Simulation summary

Crystal  Case  Theory  Remark  Nearest-neighbour N_ads–Si_surf distance [Å]  Nearest-neighbour Si_ads–Co_surf distance [Å]  Shortest bond between an Si atom of the adsorbate and an Si atom of the surface [Å]  Nearest-neighbour H_ads–Co_surf distance [Å]  C-N bond length of the adsorbed species [Å]  N-Si bond length of the adsorbed species [Å]
SiH3N(CH3)2* on Co/Si-terminated CoSi(100) precovered with 3.4 N(CH3)2/nm²  1.17 nm² of surface per periodic cell  rev-vdW-DF2  the layer rearranges into a higher form than its reference, and a lower one may exist; it may split as it lands  2.06  2.22  2.70  1.50  1.47  1.85